First-principles data

Q: What does HSE06 ΔSCF on r2SCAN+rVV10 geometries give for an O atom (in C4H13N2OSn; bonded to H and Sn; accepting an H bond from O, donating an H bond to O) of the adsorbed product of the step O-Sn(NMe2)3* + H2O → O-Sn(NMe2)2(OH)* + HNMe2 (earlier: Sn(NMe2)4 binds at O-H and loses NMe2 as HNMe2) on α-cristobalite SiO2(101) with 4.9 single silanols per nm² (coverage 0.61 per nm²) (remark: its lab check passed, but had no case like this; the product may have lower forms)?
A: The BE(O 1s) relative to E$_{vac}$ of the surface prior to adsorption (single-line experimental calibration) is 537.75 eV and the O 1s relative binding energy (substrate line set to zero) is -0.20 eV.